Calculated properties

Task: estimate the DD-r²SCAN result for the aluminum-carbon pair (Al_Si–C_i) in diamond cubic silicon [Fd-3m] (total magnetic moment 0 μB for q = +1 and 1 μB for q = 0, metastable configuration at q = 0) (remark: it has rearranged away from the named sites; the same atoms are lower as another defect).
Answer: offset ΔQ of the potential energy curve minima for charge states +1 and 0 0.78 amu^½ Å and maximum atomic displacement between charge states +1 and 0 0.05 Å

Q: What does DD-r²SCAN give for the fluorine-indium pair (F_O–In_Hf) in monoclinic hafnium dioxide (at the O site with 3 Hf neighbors (average distance 2.08 Å), spin moment 1 μB in the -1 charge state and 0 μB in the -2 charge state) (remark: one charge is never the lowest (negative U); it has rearranged away from the named sites)?
A: The offset ΔQ of the potential energy curve minima for charge states -1 and -2 is 12.82 amu^½ Å and the maximum atomic displacement between charge states -1 and -2 is 1.72 Å.

Task: estimate the r2SCAN meta-GGA result for a bismuth dopant on an aluminum site in sapphire (aluminium oxide) (spin state with total moment 1 μB for defect charge +1 and 0 μB for defect charge 0).
Answer: offset ΔQ of the potential energy curve minima for charge states +1 and 0 2.11 amu^½ Å and maximum atomic displacement between charge states +1 and 0 0.12 Å

Q: What does r2SCAN meta-GGA give for an iridium dopant on a titanium site in rutile titania [P4_2/mnm] (spin state with total moment 2 μB for defect charge +3 and 3 μB for defect charge +2) (remark: the spin is unsure; depends on the cell's size)?
A: The offset ΔQ of the potential energy curve minima for charge states +3 and +2 is 0.90 amu^½ Å and the maximum atomic displacement between charge states +3 and +2 is 0.05 Å.

Task: estimate the r2SCAN meta-GGA result for an iron dopant on a hafnium site in ordered Hf0.5Zr0.5O2 [Pc] (total magnetic moment 4 μB for q = +2 and 5 μB for q = +1, metastable configuration at q = +2) (remark: the same atoms are lower as another defect; may be a broken-symmetry spin state; the spin is unsure).
Answer: offset ΔQ of the potential energy curve minima for charge states +2 and +1 2.90 amu^½ Å and maximum atomic displacement between charge states +2 and +1 0.42 Å

Q: What does DD-r²SCAN give for Ni on Ge's site in rutile GeO2 [P42/mnm] (net spin 1 μB at charge -1 and 2 μB at charge -2)?
A: The offset ΔQ of the potential energy curve minima for charge states -1 and -2 is 1.20 amu^½ Å and the maximum atomic displacement between charge states -1 and -2 is 0.11 Å.

Q: What does r2SCAN meta-GGA give for the phosphorus-hydrogen pair (P_Si–H_i) in alpha-quartz silicon dioxide (spin state with total moment 0 μB for defect charge 0 and 1 μB for defect charge -1) (remark: one charge is never the lowest (negative U))?
A: The offset ΔQ of the potential energy curve minima for charge states 0 and -1 is 5.50 amu^½ Å and the maximum atomic displacement between charge states 0 and -1 is 0.60 Å.

Task: estimate the HSE06 hybrid DFT result for the manganese-hydrogen pair (Mn_Ga–H_i) in wurtzite gallium(III) nitride (spin state with total moment 3 μB for defect charge +2 and 4 μB for defect charge +1) (remark: the pair isn't bound at some charges).
Answer: offset ΔQ of the potential energy curve minima for charge states +2 and +1 1.84 amu^½ Å and maximum atomic displacement between charge states +2 and +1 0.14 Å

Task: estimate the HSE06 hybrid DFT result for Sc on Si's site next to a vacancy of Si in 4H-SiC [P63mc] (on the hexagonal site of Si and the quasi-cubic site of Si, net spin 3 μB at charge -2 and 2 μB at charge -3) (remark: the same atoms are lower as another defect; the spin is unsure; the pair isn't bound at some charges).
Answer: offset ΔQ of the potential energy curve minima for charge states -2 and -3 1.64 amu^½ Å and maximum atomic displacement between charge states -2 and -3 0.20 Å

Q: What does r2SCAN meta-GGA give for the nitrogen-vacancy pair (N_O–v_Ga) in beta-gallia (with the Ga site 4-coordinated by O (⟨d⟩ = 1.84 Å) and the O site 3-coordinated by Ga (⟨d⟩ = 1.87 Å), net spin moment 0 μ_B at q = -2, 1 μ_B at q = -3) (remark: one charge is never the lowest (negative U); the pair isn't bound at some charges)?
A: The offset ΔQ of the potential energy curve minima for charge states -2 and -3 is 5.06 amu^½ Å and the maximum atomic displacement between charge states -2 and -3 is 0.63 Å.

Task: estimate the DD-r²SCAN result for a chlorine dopant on an oxygen site in monoclinic zirconium oxide [P2_1/c] (at the O site with 3 Zr neighbors (average distance 2.09 Å), spin moment 1 μB in the +2 charge state and 0 μB in the +1 charge state) (remark: one charge is never the lowest (negative U)).
Answer: offset ΔQ of the potential energy curve minima for charge states +2 and +1 3.21 amu^½ Å and maximum atomic displacement between charge states +2 and +1 0.31 Å

Task: estimate the HISS result for a vanadium dopant on an yttrium site in cubic yttrium(III) oxide [Ia-3] (at the Y site with 6 O neighbors (average distance 2.28 Å), spin moment 1 μB in the +1 charge state and 2 μB in the 0 charge state).
Answer: offset ΔQ of the potential energy curve minima for charge states +1 and 0 1.67 amu^½ Å and maximum atomic displacement between charge states +1 and 0 0.21 Å

Q: What does HSE06 hybrid DFT give for interstitial H near the interface of nitrided SiO2 on 4H-SiC(11-20) (2.1 Å into the amorphous SiO2 from interface 1, bonded to 1 N at charge +1, bonded to 1 Si at charge -1) (remark: one site in one model; its depth differs with its charge; this method missed its lab check; includes rebonding)?
A: The total mass-weighted displacement, +1/-1 is 7.1 amu^½ Å.

Task: estimate the HISS result for a technetium dopant on a silicon site in beta-silicon nitride [P6_3/m] (spin state with total moment 1 μB for defect charge +2 and 2 μB for defect charge +1).
Answer: offset ΔQ of the potential energy curve minima for charge states +2 and +1 1.43 amu^½ Å and maximum atomic displacement between charge states +2 and +1 0.11 Å

Task: estimate the r2SCAN meta-GGA result for a carbon dopant on an oxygen site in B4 zinc(II) oxide (total magnetic moment 1 μB for q = +3 and 0 μB for q = +2, metastable configuration at q = +3) (remark: one charge is never the lowest (negative U)).
Answer: offset ΔQ of the potential energy curve minima for charge states +3 and +2 6.14 amu^½ Å and maximum atomic displacement between charge states +3 and +2 0.41 Å

Task: estimate the HSE06 hybrid DFT result for V_Ga near the HfO2/(110)-oriented GaAs interface (depth 3.3 Å in GaAs from interface 2, the lower (110) GaAs face in contact with HfO2, bonded to 4 As) (remark: one site in one model; the defect moves or rebonds away from this site; this method missed its lab check; includes rebonding).
Answer: total mass-weighted displacement, +1/-2 22.7 amu^½ Å

Task: estimate the r2SCAN meta-GGA result for the arsenic-vacancy pair (As_C–v_C) in diamond (carbon) (spin state with total moment 1 μB for defect charge 0 and 0 μB for defect charge -1).
Answer: offset ΔQ of the potential energy curve minima for charge states 0 and -1 0.19 amu^½ Å and maximum atomic displacement between charge states 0 and -1 0.02 Å

Task: estimate the HSE06 hybrid DFT result for Al2SiO5/GaN(0001) interface with a nearby oxygen vacancy (depth 4.8 Å in a-Al2SiO5 from interface 2 with the N face (000-1) of GaN, site with 3 Al neighbours) (remark: one site in one model; one charge is only metastable; the glass itself may hold the carrier; includes a wider rearrangement of the stack; not converged with the cell's size; a lower structure may be missing; this method missed its lab check; includes rebonding).
Answer: total mass-weighted displacement, +2/0 19.2 amu^½ Å

Task: estimate the HSE06 hybrid DFT result for an O vacancy near the interface of HfO2/SiO2 on Si(001) (model 2) (1.1 Å deep in a-HfO2, measured from interface 3, the 2nd SiO2/HfO2 interface, coordinated by 2 Hf and 1 Si) (remark: one site in one model; one charge is only metastable; includes a wider rearrangement of the stack; not converged with the cell's size; a lower structure may be missing; this method missed its lab check; includes rebonding).
Answer: total mass-weighted displacement, +2/+1 18.5 amu^½ Å

Task: estimate the r2SCAN meta-GGA result for a nickel dopant on a magnesium site in rock-salt magnesia (spin state with total moment 0 μB for defect charge +2 and 1 μB for defect charge +1).
Answer: offset ΔQ of the potential energy curve minima for charge states +2 and +1 1.41 amu^½ Å and maximum atomic displacement between charge states +2 and +1 0.20 Å

Q: What does r2SCAN meta-GGA give for the nitrogen-hydrogen pair (N_O–H_i) in c-indium sesquioxide (total magnetic moment 1 μB for q = +3 and 0 μB for q = +2, metastable configuration at q = +2) (remark: it has rearranged away from the named sites; one charge is never the lowest (negative U); the pair isn't bound at some charges)?
A: The offset ΔQ of the potential energy curve minima for charge states +3 and +2 is 3.10 amu^½ Å and the maximum atomic displacement between charge states +3 and +2 is 0.24 Å.

Q: What does HISS give for an iridium dopant on a gallium site in cubic gallium(III) arsenide (spin state with total moment 0 μB for defect charge +2 and 1 μB for defect charge +1)?
A: The offset ΔQ of the potential energy curve minima for charge states +2 and +1 is 2.57 amu^½ Å and the maximum atomic displacement between charge states +2 and +1 is 0.12 Å.

Q: What does HSE06 hybrid DFT give for an In vacancy near the Al2O3/As-terminated In0.5Ga0.5As(001) interface (5.4 Å deep in In0.5Ga0.5As at the lower interface 2, As-terminated In0.5Ga0.5As(001)/Al2O3, 4 As neighbours) (remark: one site in one model; the defect moves or rebonds away from this site; this method missed its lab check; includes rebonding)?
A: The total mass-weighted displacement, +3/+1 is 35.1 amu^½ Å.